crystal  case  theory  remark  result
orthorhombic (Pca2_1) Hf0.5Zr0.5O2(001) ferroelectric capacitor with Mo(110) electrodes at zero bias  8 cation planes thick, ordered alloy, bcc Mo strained to fit the film, single domain, polarization counted from cubic fluorite, with Si in place of all the outermost cations at its top interface, polarized away from the top interface, at the interface that the polarization points away from  r2SCAN+rVV10  not checked against measurements; the film reconstructed here  areal number density of film O to electrode Mo contacts 18.9 per nm²; shortest O(film)–Mo(electrode) distance 2.10 Å; average O–Mo contact length (O in the film, Mo in the electrode) 2.21 Å; areal number density of film Si to electrode Mo contacts 7.6 per nm²; shortest Si(film)–Mo(electrode) distance 2.53 Å; average Si–Mo contact length (Si in the film, Mo in the electrode) 2.92 Å
zero-bias junction of FE Hf0.5Zr0.5O2(111) (Pca2_1) with Mo-terminated MoN(0001) on both sides  6 cation planes thick, ordered alloy, NiAs-type MoN strained to fit the film, abrupt single-domain model, polarization counted from cubic fluorite, at the interface that the polarization points away from  r2SCAN+rVV10  not checked against measurements; the electrode is strained by up to 5.4%  areal number density of film O to electrode Mo contacts 15.5 per nm²; shortest O(film)–Mo(electrode) distance 2.02 Å; average O–Mo contact length (O in the film, Mo in the electrode) 2.22 Å; areal number density of film Zr to electrode Mo contacts 15.5 per nm²; shortest Zr(film)–Mo(electrode) distance 2.95 Å; average Zr–Mo contact length (Zr in the film, Mo in the electrode) 3.33 Å
a shorted capacitor of tetragonal (P4mm) KNbO3 (001) between MoO2-ended SrMoO3(001) electrodes  17 cation planes thick, ending in KO, cubic perovskite SrMoO3 strained to fit the film, abrupt single-domain model, at the interface that the polarization points toward  r2SCAN+rVV10  not checked against measurements  areal number density of film O to electrode Mo contacts 6.3 per nm²; shortest O(film)–Mo(electrode) distance 1.99 Å; average O–Mo contact length (O in the film, Mo in the electrode) 1.99 Å; areal number density of film K to electrode O contacts 25.4 per nm²; shortest K(film)–O(electrode) distance 2.84 Å; average K–O contact length (K in the film, O in the electrode) 2.84 Å
short-circuited SrMoO3/PbTiO3/SrMoO3 (001) capacitor with a tetragonal P4mm film and MoO2-terminated electrodes  17 cation planes thick, ending in PbO, cubic perovskite SrMoO3 strained to fit the film, abrupt single-domain model, at the interface that the polarization points away from  r2SCAN+rVV10  not checked against measurements  areal number density of film O to electrode Mo contacts 6.6 per nm²; shortest O(film)–Mo(electrode) distance 1.95 Å; average O–Mo contact length (O in the film, Mo in the electrode) 1.95 Å; areal number density of film Pb to electrode Mo contacts 26.6 per nm²; shortest Pb(film)–Mo(electrode) distance 3.59 Å; average Pb–Mo contact length (Pb in the film, Mo in the electrode) 3.59 Å